Calculated properties

At the DFT-HSE06 level, Cd3ZnS2Te2 in #160 shows a heat of formation of -0.67 eV atom⁻¹.

At the TM level, Ru2IrSi3 in #123 shows a heat of formation of -0.66 eV atom⁻¹.

According to DFT-r2SCAN, Ca2ZnNAs in #11 has a heat of formation of -1.05 eV atom⁻¹.

According to TPSS, MgZrCuAg in #216 (remark: doubtful: it includes the strain energy of another functional's geometry) has a heat of formation of -0.11 eV atom⁻¹.

At the GAM level, In2Al2PSb3 in #160 shows a heat of formation of 0.21 eV atom⁻¹.

According to PET-OMat-S (machine-learned potential), Sc3NiAu2 in #123 has a heat of formation of -0.71 eV atom⁻¹.

According to DFT-PBEsol, YIn2AlN4 in #65 has a heat of formation of -0.64 eV atom⁻¹.

At the RPA@r2SCAN level, Ti2Rh2AsP in P-4m2 shows a heat of formation of -0.93 eV atom⁻¹.

According to DFT-HSE06, Au2HgSiS3Te in Cm has a heat of formation of -0.23 eV atom⁻¹.

According to DFT-r2SCAN, Nb2WAlC2 in #186 has a heat of formation of -0.46 eV atom⁻¹.

According to DFT-r2SCAN, Hf2Pt3Al in #166 has a heat of formation of -1.01 eV atom⁻¹.

At the BLYP level, PdAuCuSn2 in #156 shows a heat of formation of -0.12 eV atom⁻¹.

According to SevenNet-0 (machine-learned potential), Mn3PdPt2Ni6 in #12 has a heat of formation of -0.14 eV atom⁻¹.

According to OFR2, CaGa3Al in #107 has a heat of formation of -0.35 eV atom⁻¹.

At the DFT-r2SCAN level, Ti3W3Si4 in Amm2 shows a heat of formation of -0.54 eV atom⁻¹.

At the DFT-PBEsol level, Zr2PdN in #166 shows a heat of formation of -1.16 eV atom⁻¹.

At the DFT-HSE06 level, Ag4SnSb in P4mm shows a heat of formation of 0.03 eV atom⁻¹.

At the DFT (LDA) level, In4NP3 in #156 shows a heat of formation of -0.08 eV atom⁻¹.

According to PET-OMAD-S+D3(BJ) (machine-learned potential), ZrPt3S3Se5 in #6 (remark: doubtful: it relaxed to a cell whose proportions differ from the given one's by over 8%) has a heat of formation of -0.65 eV atom⁻¹.

At the DFT (LDA) level, Zn2Hg2SSe2Te in #25 shows a heat of formation of -0.41 eV atom⁻¹.

According to SevenNet-l3i5 (machine-learned potential), TlTaF6 in #225 has a heat of formation of -3.03 eV atom⁻¹.

According to DFT-HSE06, SrCa4Bi2O2 in #25 has a heat of formation of -1.84 eV atom⁻¹.

At the DFT (LDA) level, Mg4Bi6O13 in #38 (remark: doubtful: it includes the strain energy of another functional's geometry) shows a heat of formation of -1.94 eV atom⁻¹.

At the PET-OMAD-S (machine-learned potential) level, Zr4AgAl3 in #47 shows a heat of formation of -0.36 eV atom⁻¹.

At the MS-B86bl level, MnFeB2 in Amm2 shows a heat of formation of -0.42 eV atom⁻¹.

According to DFT-r2SCAN, ZrSe in #194 has a heat of formation of -1.46 eV atom⁻¹.

At the PET-MAD-S 1.6+D3(BJ) (machine-learned potential) level, CuPt-ordered Ga2PAs shows a heat of formation of -0.47 eV atom⁻¹.

According to optB86b-vdW, HfPt2S3Se3 in #156 has a heat of formation of -0.75 eV atom⁻¹.

According to MACE-MPA-0 (machine-learned potential), InHOS in #11 has a heat of formation of -1.08 eV atom⁻¹.

According to DFT-r2SCAN, Ag2ScPd2 in #12 has a heat of formation of -0.47 eV atom⁻¹.

At the DFT (LDA) level, SrCaO2 in R-3m shows a heat of formation of -3.20 eV atom⁻¹.

According to r2SCAN+rVV10+SOC, SrCuZn2Sn in Imm2 has a heat of formation of -0.29 eV atom⁻¹.